Calculated properties

At the B3LYP-D4/C-PCM with no outer waters level, [Cd(C$_{6}$H$_{4}$O$_{2}$)(OH)(H$_{2}$O)]⁻ in aqueous solution (roughly tetrahedral, singlet, ligand bound by 2 phenolic O; ligand, in any protonation state: catecholate) shows a shortest bond length from Cd to the ligand's phenolic O of 2.164 Å, a longest bond length from Cd to the ligand's phenolic O of 2.228 Å, a d(Cd–OH) of 2.079 Å and a cadmium–water bond length of 2.638 Å.